{"compound": "InGaN2", "space_group": "P3m1", "method": "PBEsol", "unit-cell edge length a [angstrom]": 3.351, "unit-cell parameter c [angstrom]": 5.493}